At the r2SCAN+rVV10 level, a substrate-free ZrO<sub>2</sub> film with a thickness of 8 cation layers, cut parallel to the (011) plane of the polar Pca21 crystal (polar axis c, with 1 × (NH2⁻ added on the positive face and H⁺ added on the negative face) per 38 Å² cell) (remark: not checked against measurements; sensitive to the arrangement of H) shows a vacuum level at the polarization's positive face minus that at its negative face of 0.84 eV.
At the PBEsol on r2SCAN+rVV10 geometries level, a free-standing (111) film of 5 cation layers cut from polar orthorhombic (Pca21) Hf0.5Zr0.5O2 (polar axis c, Hf and Zr in alternate planes, with 1 × (NH2⁻ added on the positive face and H⁺ added on the negative face) per 45 Å² cell) (remark: not checked against measurements; sensitive to the arrangement of H) shows a vacuum level at the polarization's positive face minus that at its negative face of 0.17 eV.
According to r2SCAN+rVV10, a substrate-free HfO<sub>2</sub> film with a thickness of 6 cation layers, cut parallel to the (001) plane of the polar Pca21 crystal (polar axis c, with 1 NH3 taken up on each face per 26 Å² cell, faces named by its polarization as cut) (remark: not checked against measurements; the film left that phase as it relaxed, and what it became depends on the search; sensitive to the arrangement of H) has a vacuum level at the polarization's positive face minus that at its negative face of 0.00 eV.